Computed values

formula  symmetry  theory  result
Ga₂V₄S₇  #160  r2SCAN meta-GGA  elastic shear modulus 24 GPa; Young's modulus of elasticity 59 GPa
ThPtSn  #216  HSE06 with spin-orbit coupling  difference between the direct and fundamental band gaps (HSE06+SOC) 0.18 eV; decrease in the HSE06 bandgap on including SOC 0.11 eV